Calculated properties

We ran DFT (r2SCAN) on Ta on Ga's site in Ga7AlAs8 (F-43m) (an ordered alloy, on the 4a site with 4 As neighbours at a mean 2.46 Å) and found that its Bader charge on Ta for defect charge state q = +2 is 1.56 e, its Bader charge on Ta for defect charge state q = +1 is 1.45 e and its Bader charge on Ta for defect charge state q = 0 is 1.29 e.